Computed values

the transition state of the gas-phase ligand exchange Mo((CH3)3CN)2(N(CH3)2)2 + AlH3 → MoH((CH3)3CN)2(N(CH3)2) + AlH2(N(CH3)2) (elementary reaction 2 of 2 in the spin-singlet route) was studied in ωB97X-V, where its Mo–N distance (bond broken in the reaction) equals 2.33 Å, its MBO(Mo–N) for the bond broken during the reaction equals 0.39, its Al–H distance (bond broken in the reaction) equals 2.08 Å, its MBO(Al–H) for the bond broken during the reaction equals 0.21, its distance between the Mo and H atoms that become bonded in the reaction equals 1.75 Å and its Mayer bond order of the Mo–H bond formed in the reaction equals 0.73.

the product complex of the gas-phase reaction Mo(N(CH3)2)4 + Si(NH2)4 → Mo(NHSi(NH2)3)(N(CH3)2)3 + HN(CH3)2 (singlet; second reactant: a molecular model of an amino group; surface modeled: silicon nitride) was studied in ωB97X-D3(BJ), where its Mo–N distance (bond broken in the reaction) equals 4.00 Å, its MBO(Mo–N) for the bond broken during the reaction equals 0.02, its H–N distance (bond broken in the reaction) equals 3.16 Å, its MBO(H–N) for the bond broken during the reaction equals 0.00, its distance between the Mo and N atoms that become bonded in the reaction equals 2.02 Å and its Mayer bond order of the Mo–N bond formed in the reaction equals 0.81.